Within r2SCAN, Sr₄O₃F₂ [C2/m] is found to have an enthalpy of formation of -3.35 eV per atom.